Computed values

| formula | theory | remark | result |
|---|---|---|---|
| isolated Re atom on substrate-free 1H-WSe2 single layer with two side-by-side through-thickness Se divacancies | RPBE on r2SCAN+rVV10 geometries | the same calculation in r2SCAN+rVV10 missed its lab check | ETS − E_free atom for penetration through the sheet -3.83 eV; ETS for penetration vs. adatom on the pristine sheet -3.76 eV |
| one Cd atom on free-standing monolayer 1T-PtSe2 with one Pt vacancy | r2SCAN+rVV10 | this method missed its lab check; may not be converged | ETS − E_free atom for penetration through the sheet -0.50 eV; relative energy of the pass-through transition state (zero: Cd atom in its bulk) 0.82 eV; ETS for penetration vs. adatom on the pristine sheet -0.22 eV |
| one F atom on a free-standing trigonal-prismatic (1H) WSe2 monolayer with one missing Se in each face at the closest possible spacing | RPBE-D3(0) on r2SCAN+rVV10 geometries | r2SCAN+rVV10 missed the one such barrier measured; bonds of the sheet break open; partly strain, at r2SCAN+rVV10's lattice constant | TS energy for crossing the sheet (free-atom reference) -1.35 eV; through-sheet TS energy relative to ½ F2 -0.37 eV; energy at the transition state for passing through, with respect to adsorption on the pristine sheet 0.32 eV |
| one H atom on free-standing monolayer 1H-MoS2 with O in place of one S of the upper face | RPBE-D3(0) on r2SCAN+rVV10 geometries | r2SCAN+rVV10 missed the one such barrier measured; partly strain, at r2SCAN+rVV10's lattice constant | TS energy for crossing the sheet (free-atom reference) 0.23 eV; through-sheet TS energy relative to ½ H2 2.52 eV; energy at the transition state for passing through, with respect to adsorption on the pristine sheet 0.92 eV |